First-principles data

rev-vdW-DF2 predicts that the band of the bend of OH bonded to Ga and In (mixed with the bend of OH bonded to two Zn; the lower in wavenumber of 2 such; one mode per cell) at the reacting site before the step O-SiH3* + H2O → O-SiH2(OH)* + H2 (earlier: SiH3(NiPr2) binds at O-H and loses NiPr2 as HNiPr2) on OH-terminated amorphous InGaZnO4 (6.9 OH nm⁻²) (1.2 nm² surface cell) (remark: such values missed their lab check in r2SCAN+rVV10; one small patch, and a learned potential made the glass) has a band position (harmonic approximation) of 799 cm-1.
GGA-PBEsol predicts that the band of the Si-O stretch of O bonded to In and Si (one mode per cell) at the reacting site after the step In-O-H* + HfCl4 → In-O-HfCl3* + HCl (earlier: InMe3 binds at O-H and loses Me as CH4, then H2O replaces the grafted group's Me with OH, releasing CH4 (twice)) on hydroxylated α-cristobalite SiO2(101) (single silanols, 4.9 OH/nm²) (1.6 nm² surface cell) (remark: such values missed their lab check in r2SCAN+rVV10; another conformer than in r2SCAN+rVV10; the product may have lower forms) has a band position (harmonic approximation) of 1039 cm-1.
r²SCAN+rVV10 predicts that the band of the C-H stretch of CH2 bonded to Al and C (the lower in wavenumber of 2 such; one mode per cell) at the reacting site after the step O-H* + AlEt3 → O-AlEt2* + C2H6 on hydroxylated (-111) face of monoclinic-phase HfO2 with singly coordinated OH at 2.3 nm⁻² and bridging OH at 2.3 nm⁻² (1.3 nm² surface cell) (remark: such values missed their lab check in r2SCAN+rVV10; the product may have lower forms) has a band position (harmonic approximation) of 2896 cm-1, an anharmonic frequency (Morse estimate) of 2758 cm-1 and an ω_harm (D in place of H) of 2114 cm-1.
rev-vdW-DF2 gives the band of the N-C stretch of CH3 bonded to N (mixed with the N-C stretch of CH2 bonded to C and N; C-C stretch of CH3 bonded to C; the higher in wavenumber of 2 such; 2 modes per cell) at the reacting site after the step Ge-H* + Hf(NEtMe)4 → Ge-Hf(NEtMe)3* + HNEtMe on H-saturated Ge(100)-2×1 (two H per dimer, one on each Ge) (1.3 nm² surface cell) (remark: the product may have lower forms) an intensity-weighted band center in the harmonic approximation of 1115 cm-1.
RPBE at r²SCAN's lattice predicts that Si on C's site next to a vacancy of C in 4H-SiC in P63mc (4H polytype, charge +1, C1 symmetry, local vibrational mode: the 2nd highest of 2, in a phonon gap) (remark: its lab check passed, but had no case like this) has a harmonic wavenumber ν̃ of 634 cm-1.
rev-vdW-DF2 predicts that the band of the antisymmetric Mo-Cl stretch of Cl bonded to Mo (one mode per cell) at the reacting site after the step MoO2Cl2 → MoOCl2* + O* on clean (111) surface of platinum (1.1 nm² surface cell) (remark: such values missed their lab check in r2SCAN+rVV10; the product may have lower forms) has a band position (harmonic approximation) of 373 cm-1.
HSE06 at r²SCAN's lattice predicts that the H(i)–Sr(La) pair in A-type lanthanum sesquioxide (charge 0, C1 symmetry, local vibrational mode: the highest of 3, mainly a stretch of O-H) (remark: rough, as the stretch pulls hard on its neighbours) has a harmonic wavenumber ν̃ of 3603 cm-1.
HSE06 at r²SCAN's lattice gives S on N's site next to a vacancy of Ga in wurtzite GaN in P63mc (charge -1, C1 but nearly Cs symmetry, local vibrational mode: the 3rd highest of 4, in a phonon gap) (remark: its lab check passed, but had no case like this) a harmonic wavenumber ν̃ of 377 cm-1.
GGA-PBEsol predicts that the band of the bend of CH bonded to two C and Co (the 5th highest in wavenumber of 6 such; 2 modes per cell) at the reacting site after the step CoCp(CO)2 → Co(C5H5)(CO)* + CO* on clean (110) surface of molybdenum (1.1 nm² surface cell) (remark: such values missed their lab check in r2SCAN+rVV10; the product may have lower forms) has an intensity-weighted band center in the harmonic approximation of 882 cm-1.
rev-vdW-DF2 predicts that the band of the rock of GeH2 bonded to two Ge (mixed with the wag of H bonded to Ge and Si; one mode per cell) at the reacting site after the step Ge2H6(g) → Ge2H5* + H* (at the two atoms of one dimer (bare Ge and bare Ge)) on clean Si(001)-2×1 (2.4 nm² cell) (remark: the product may have lower forms) has a band position (harmonic approximation) of 321 cm-1.
r²SCAN+rVV10 predicts that a gain peak (mostly the antisymmetric C-H stretch of CH3 bonded to Si; the lower in wavenumber of 2 such) in the infrared difference spectrum (after less before, reacting groups only, field normal to the surface, 20 cm-1 line width) of the step O-H* + SiMe3(NMe2) → O-SiMe3* + HNMe2 on surface-hydroxylated α-Al2O3(1-102) with both non-bridging (4.1 nm⁻²) and bridging (4.1 nm⁻²) OH (1.2 nm² surface cell) (remark: such values missed their lab check in r2SCAN+rVV10; the product may have lower forms) has a band position (harmonic approximation) of 3051 cm-1.
GGA-PBEsol predicts that the band of the C-C stretch of CH bonded to two C and Pt (the 2nd highest in wavenumber of 3 such; one mode per cell) at the reacting site after the step Pt(MeCp)Me3 → C9H15Pt* + H* (Pt(MeCp)Me3 dissociates at a C-H bond of the ring's methyl) on clean (111) surface of iridium (1.0 nm² surface cell) (remark: such values missed their lab check in r2SCAN+rVV10; the product may have lower forms) has a band position (harmonic approximation) of 1352 cm-1.
GGA-PBEsol predicts that the band of the antisymmetric Rh-O stretch of O bonded to C and three Rh (mixed with the skeletal bend at Rh bonded to O and 9 Rh; 2 modes per cell) at the reacting site before the step OMe* → O* + CH3* (earlier: OMe is adsorbed alone) on clean (111) surface of rhodium (1.0 nm² surface cell) (remark: such values missed their lab check in r2SCAN+rVV10) has an intensity-weighted band center in the harmonic approximation of 327 cm-1.
r²SCAN+rVV10 predicts that the band of the rock of NH2 bonded to Hf and Si (mixed with the twist of NH2 bonded to Hf and Si; one mode per cell) at the reacting site after the step N-H* + HfI4 → N-HfI3* + HI on (0001) surface of β-Si3N4 bearing 6.0 NH2 and 6.0 NH per square nanometer (1.5 nm² surface cell) (remark: such values missed their lab check in r2SCAN+rVV10; the product may have lower forms; less sure, as it couples to atoms that were held) has a band position (harmonic approximation) of 702 cm-1.
HSE06 at r²SCAN's lattice predicts that the N(O)–Al(Y) pair in cubic yttrium sesquioxide in Ia-3 (charge -1, C1 symmetry, local vibrational mode: the only one found about its light atoms) (remark: its lab check passed, but had no case like this; may lie within the host's longitudinal optical band) has a harmonic wavenumber ν̃ of 650 cm-1.
RPBE predicts that C on S's site next to C on S's site in 2H-WS2 in P63/mmc (2H polytype, at the measured lattice, charge 0, D3h symmetry, local vibrational mode: the 2nd highest of 5, shared by the defect's C and C) has a harmonic wavenumber ν̃ of 675 cm-1.
r²SCAN predicts that Ta on W's site next to interstitial H in 2H-WSe2 in P63/mmc (2H polytype, at the measured lattice, charge 0, C2v symmetry, local vibrational mode: the 3rd highest of 3) has a harmonic wavenumber ν̃ of 817 cm-1 and a harmonic frequency with the defect's H replaced by D of 580 cm-1.
r²SCAN+rVV10 predicts that the band of the bend of CH bonded to two C and Ru (the 6th highest in wavenumber of 6 such; 3 modes per cell) at the reacting site after the step RuCp2 → Ru(C5H5)* + C5H5* on clean (110) surface of tantalum (1.2 nm² surface cell) (remark: such values missed their lab check in r2SCAN+rVV10; the product may have lower forms) has an intensity-weighted band center in the harmonic approximation of 780 cm-1 and an ω_harm (D in place of H) of 592 cm-1.
PBEsol at r²SCAN's lattice predicts that the Zn(In)–N(O) pair in cubic diindium trioxide (charge +3, C1 symmetry, local vibrational mode: the highest of 3) (remark: its lab check passed, but had no case like this) has a harmonic wavenumber ν̃ of 1114 cm-1.
r²SCAN+rVV10 predicts that the band of the rock of CH3 bonded to Si (the 3rd highest in wavenumber of 3 such; one mode per cell) at the reacting site after the step Si-H* + SiMe3(NMe2) → Si-SiMe3* + HNMe2 on H-terminated Si0.5Ge0.5(100)-(2×1) (one H per dimer atom) (1.2 nm² surface cell) (remark: one random arrangement of the alloy; the product may have lower forms) has a band position (harmonic approximation) of 674 cm-1 and an ω_harm (D in place of H) of 507 cm-1.
r²SCAN predicts that the C(i)–As(C) pair in C (carbon) in Fd-3m (charge -1, Cs symmetry, further mode above the host's phonon bands: the 2nd highest of 3 calculated, largest on a C with 4 C as neighbours) (remark: the defect has a further local mode, which wasn't calculated) has a harmonic wavenumber ν̃ of 1435 cm-1.
PBEsol at r²SCAN's lattice predicts that Li on Ga's site next to Si on Ga's site in β-Ga2O3 in C2/m (charge 0, at a 4-fold site of Ga, C1 symmetry, local vibrational mode: the 2nd highest of 3, mainly a stretch of O-Si) (remark: its lab check passed, but had no case like this) has a harmonic wavenumber ν̃ of 834 cm-1.
HSE predicts that the H(i)–Ti(Mo) pair in 2H-moly disulfide in P6_3/mmc (2H polytype, at the measured lattice, charge -1, Cs symmetry, local vibrational mode: the 2nd highest of 3, a bend or wag of H across its bond to S) (remark: the structure may be metastable in r2SCAN) has a harmonic wavenumber ν̃ of 597 cm-1.
HSE06 at r²SCAN's lattice predicts that the V(O)–Si(Ge) pair in argutite (germanium(IV) oxide) (charge 0, C2v symmetry, local vibrational mode: the highest of 2, mainly a stretch of O-Si) (remark: its lab check passed, but had no case like this) has a harmonic wavenumber ν̃ of 930 cm-1.